DFT results

HSE06 with independent particles, at 589 nm run on Ga3B17N18 (space group Amm2, #38), wavelength: 589 finished: refractive index at 589 nm, if that lies below the direct gap, on HSE06's bands = 1.69, birefringence at 589 nm, if that lies below the direct gap, on HSE06's bands = 0.277